Computed values

Task: estimate the GLLB-SC result for trigonal CN4Zr2 (P-3m1, trigonal).
Answer: electron effective mass m* 0.74 m_e

Q: What does r²SCAN give for monoclinic Cu2GeS3SeZn (Cm, monoclinic)?
A: The electron effective mass m* is 0.14 m_e.

Task: estimate the GLLB-SC result for tetragonal BeCaP4SiSn (I-4, tetragonal).
Answer: electron effective mass m* 0.34 m_e

Task: estimate the GGA-PBEsol result for InGaAl2Sb4 (Cm).
Answer: electron effective mass m* 0.04 m_e